1. Mg4N [Pm-3m, cubic]: DFT-PBEsol V/N 16.8 Å3/atom
2. LiSbTe2 [P-3m1, trigonal]: vdW-DF-cx V/N 28.1 Å3/atom